DFT results

α-cristobalite SiO2(101) surface with 2.4 OSi(CH3)3 and 2.4 OH groups per nm², O atom (in O2S; bonded to S, and to Si of the surface) of reacted SO2 (turned into CH3O2S (with CH3 from the slab, on Si)), surface concentration Γ = 0.61 nm⁻²
functional: HSE06 ΔSCF on r2SCAN+rVV10 geometries
remark: its lab check passed, but had no case like this; one of several forms of this termination; other products may be lower
BE(O 1s) relative to E_vac of the surface prior to adsorption (single-line experimental calibration): 536.98 eV
O 1s relative binding energy (substrate line set to zero): -0.25 eV

clean (0001) surface of ruthenium, O atom (bonded to C and Hf) of intact adsorbed Hf(OtBu)4, surface concentration Γ = 0.63 nm⁻²
functional: RPBE ΔSCF on r2SCAN+rVV10 geometries
remark: its lab check passed, but had no case like this
O 1s core-level binding energy (CLBE, Fermi-level reference, aligned to one measured peak): 530.83 eV

hydroxylated wurtzite ZnO(10-10) slab with surface densities of 3.0 terminal OH, 3.0 bridging OH and 3.0 H2O per nm², surface O atom (bonded to H and Zn, and to Ti of the adsorbate; accepting an H bond from O; 0.1 Å above the adsorbate-free surface's top heavy atom) beside the adsorbed product of the step O-H* + TiCl4 → O-TiCl3* + HCl, surface concentration Γ = 0.75 nm⁻²
functional: PBEsol ΔSCF on r2SCAN+rVV10 geometries
remark: its lab check passed, but had no case like this; the product may have lower forms
BE(O 1s) relative to E_vac of the surface prior to adsorption (single-line experimental calibration): 536.33 eV
O 1s relative binding energy (substrate line set to zero): 1.28 eV

hydroxylated bixbyite In2O3(111), with 3.4 bridging OH per nm², surface O atom (bonded to H and In, and to Al of the adsorbate; 0.8 Å above the adsorbate-free surface's top heavy atom) beside the adsorbed product of the step O-H* + AlCl3 → O-AlCl2* + HCl, coverage 0.56 per nm²
functional: r2SCAN ΔSCF on r2SCAN+rVV10 geometries
remark: its lab check passed, but had no case like this; the product may have lower forms
BE(O 1s) relative to E_vac of the surface prior to adsorption (single-line experimental calibration): 536.65 eV
O 1s relative binding energy (substrate line set to zero): 2.78 eV
O 1s initial-state shift vs. the substrate line: 1.03 eV
core-hole screening contribution to the O 1s BE shift relative to the substrate signal: 1.75 eV

clean m-HfO2(001), surface O atom (bonded to 2 Hf, and to Al of the adsorbate; 0.1 Å below the adsorbate-free surface's top heavy atom) beside intact adsorbed AlMe2(OiPr), surface concentration Γ = 0.95 nm⁻²
functional: HSE06 ΔSCF on r2SCAN+rVV10 geometries
remark: its lab check passed, but had no case like this; the surface is metastable, as it has a lower form; at best metastable, as a reacted form is lower; a bond of the surface opens
BE(O 1s) relative to E_vac of the surface prior to adsorption (single-line experimental calibration): 536.08 eV
O 1s relative binding energy (substrate line set to zero): 0.03 eV

bare monoclinic ZrO2(-111), O atom (in CH3O; bonded to C, and to 2 Zr of the surface) of reacted SiMe3(OMe) (split into C3H9Si (on O) and CH3O (on Zr)), coverage 0.75 per nm²
functional: PBEsol ΔSCF on r2SCAN+rVV10 geometries
remark: its lab check passed, but had no case like this; other products may be lower
BE(O 1s) relative to E_vac of the surface prior to adsorption (single-line experimental calibration): 536.13 eV
O 1s relative binding energy (substrate line set to zero): 0.79 eV

surface-hydroxylated (0001) α-Al2O3 (areal density of bridging OH = 15.3 nm⁻²), O atom (in CH3AlClO3; bonded to C and O; accepting an H bond from O) of the adsorbed product of the step O-AlMeCl* + O3 → O-AlCl(OOOMe)* (earlier: AlMe2Cl monomer binds at O-H and loses Me as CH4), surface concentration Γ = 0.73 nm⁻²
functional: HSE06 ΔSCF on r2SCAN+rVV10 geometries
remark: its lab check passed, but had no case like this; the product may have lower forms; less sure, as electrons probably drifted into a level that the hole pulls down
BE(O 1s) relative to E_vac of the surface prior to adsorption (single-line experimental calibration): 537.58 eV
O 1s relative binding energy (substrate line set to zero): 3.42 eV

W(001)/orthorhombic Hf0.5Zr0.5O2/W(001) stack with 6.0 extra O atoms per nm², O atom (bonded to 1 W at 2.00 Å and 2 Zr at 2.09 to 2.12 Å; 3.4 Å from the defect's centre; 2.1 Å into the orthorhombic Hf0.5Zr0.5O2 from the electrode's outer plane that the polarization points towards) at C on O's site (in the electrode's outer plane that the polarization points towards) in a stack
functional: r2SCAN ΔSCF
remark: atoms' shifts narrowly missed their lab check; one small model of the interface; the stack has a lower, rebuilt form; atoms move off their sites; the oxide's binding energies are probably too high
O 1s XPS peak position in binding energy (E_F = 0, calibrated to one measured peak): 530.75 eV